HfPtSSe3 (Pm) by optB88-vdW → bulk modulus 38 GPa
Ca₂AuCu (Fm-3m, no. 225) by AM05 → bulk modulus 47 GPa
BaPt₃Cu₂ (P6/mmm, no. 191) by PET-OMat-S (machine-learned potential) → bulk modulus 118 GPa
Pb₃SnSeTe₃ (P4/mmm, no. 123) by LDA → bulk modulus 51 GPa